Calculated properties

We ran LAK on r2SCAN geometries on an O atom (bonded to 1 In, 1 Ga and 2 Zn; to 1 Ga and 2 Zn without the defect; 2.15 Å from the defect) at an O vacancy (charge 0; the missing O was bonded to 2 Ga and 1 Zn; nearest metals Ga at 1.5 Å, Ga at 1.6 Å, Zn at 1.9 Å, Zn at 3.1 Å and Ga at 3.7 Å) in amorphous InGaZnO4 with a low mass density of 5.24 g cm⁻³ (remark: such values missed their lab check; a learned potential made the glass) and found that its ¹⁷O quadrupolar coupling constant C_Q is 3.00 MHz.